Computed values

| compound | space group | functional | density of states within about 0.2 eV of the Fermi level [states/eV per atom] | mean Fermi velocity [10⁵ m/s] | elastic constant C11 [GPa] | elastic constant C12 [GPa] | elastic constant C44 [GPa] |
|---|---|---|---|---|---|---|---|
| LiScPdNi | No. 216 | DFT (PBEsol) | 0.522 | 4.729 | 86.96 | 107.9 | 42.97 |